K4 P4 Si1 Sr2 in Cc by r2SCAN with spin–orbit coupling => r2SCAN band gap with spin-orbit coupling 1.07 eV